Computed values

orthorhombic GaB5N3P3 [Amm2]
functional: GFN1-xTB (tight binding)
remark: without LO-TO splitting
highest Γ-point phonon frequency: 1467 1/cm